First-principles data

We ran revTPSS on a free-standing 2D crystal of Ge3Sb6Se2STe9 (remark: doubtful: it includes the strain energy of another functional's geometry) and found that its energy of mixing from GeSb2SeTe3 and GeSb2STe3 as such sheets is 1.797 meV/atom.